non-crystalline SiO$_2$ carrying 4.1 fluorine atoms per nm² of surface, O atom (in C2H4O; bonded to C, and to Si of the surface) of reacted MeCHO (inserted into a surface Si-O bond), coverage 0.69 × 10¹⁴ cm⁻² by r2SCAN ΔSCF on r2SCAN+rVV10 geometries (remark: its lab check passed, but had no case like this; one small patch, and a learned potential made the glass; the surface is metastable, as it has a lower form; other products may be lower) -> O 1s BE (vs. E$_{vac}$ of the adsorbate-free surface, one-point calibration to experiment) 538.46 eV, XPS chemical shift of O 1s from the substrate component -0.34 eV, initial-state O 1s chemical shift referenced to the substrate signal -0.18 eV, final-state (screening) contribution to the O 1s binding energy shift from the substrate line -0.16 eV
bare Mo(110), surface Mo atom (bonded to 10 Mo, and to 2 C of the adsorbate; 0.2 Å above the adsorbate-free surface's top heavy atom) beside intact adsorbed benzotriazole, coverage 0.89 per nm² by PBEsol ΔSCF on r2SCAN+rVV10 geometries (remark: its lab check passed, but had no case like this) -> binding energy E$_b$ of the molybdenum 3d5/2 level with respect to the Fermi energy after calibration to one experimental line 227.81 eV, XPS chemical shift of Mo 3d5/2 from the substrate component -0.08 eV
zinc-blende GeSi, Gd-for-Si substitution by HSE06 (remark: not checked against measurements) -> upper limit of the stable charge-state range 1 e, q$_{min}$ (lowest stable charge state) -1 e
the reaction Ru(acac)2(CO)2(g) → Ru(s) + 3 C2H2(g) + 6 CO(g) + 4 H2(g), acac: acetylacetonate by ωB97M(2) with measured sublimation enthalpies (remark: the same calculation in ωB97M-V missed its lab check) -> reaction enthalpy at 298 K 12.22 eV
H$_2$O/TiN(100), clean surface, associative (non-dissociative) adsorption at 0.86 nm⁻² by RPBE -> shortest O(adsorbate)-Ti(surface) bond length 2.44 Å
Ta_4 cluster on hydroxylated α-Al$_2$O$_3$(0001) with 15.3 bridging OH groups per nm², best structure from the search, no reaction with the substrate by HSE06+D3(BJ)//r2SCAN+rVV10 (remark: the same calculation in r2SCAN+rVV10 missed its lab check; rests on an intact structure that is metastable against reacting with the surface) -> energy gain per atom on clustering of isolated adatoms (positive if clustering is favourable) 2.88 eV, average binding energy per atom of the supported cluster, free-atom reference (positive = bound) 4.45 eV, E$_{frag}$ (2 + 2 atoms, fragments adsorbed) 5.72 eV
diamond cubic Si (Fd$\bar{3}$m), complex formed by a substitutional Zn dopant and a substitutional Ge dopant, charge -1, spin 1/2, about Cs symmetry, nucleus: Si with 4 Si at 2.35 to 2.36 Å, 5.95 Å from the atom with the most spin, mean of 2 alike by HSE06 (remark: sensitive to the k-mesh) -> Voronoi spin population of the atom 0.028 electrons, s-projected spin magnetization within the atom's PAW sphere 0.002 electrons, p-orbital spin population in the atom's PAW sphere 0.011 electrons, d-orbital spin population in the atom's PAW sphere 0.001 electrons
amorphous ternary oxide containing indium and zinc in a mole ratio of 2 to 1, In atom (neighbours O at 2.06, 2.10, 2.11, 2.12 and 2.17 Å; nearest metal Zn at 3.05 Å; 4.15 Å from the defect) at an O vacancy holding two H (charge +1; as two H on metals; the missing O was bonded to 3 In and 1 Zn; nearest metals In at 2.2 Å, In at 2.2 Å, In at 2.5 Å, Zn at 2.6 Å and In at 3.3 Å) by HSE06 on r2SCAN geometries (remark: a learned potential made the glass; the structure isn't a minimum in HSE06; this method's Ga and In couplings were 30 to 70% too small in two measured radicals; the isotropic part lacks core polarization; this form is never the stable one in HSE06) -> Fermi contact term for ¹¹⁵In -53.1 MHz, A$_{min}$(¹¹⁵In) (hyperfine principal value of smallest magnitude) -50.5 MHz, ¹¹⁵In A-tensor principal value (middle by absolute value) -54.1 MHz, largest-magnitude eigenvalue of the In-115 hyperfine matrix -54.6 MHz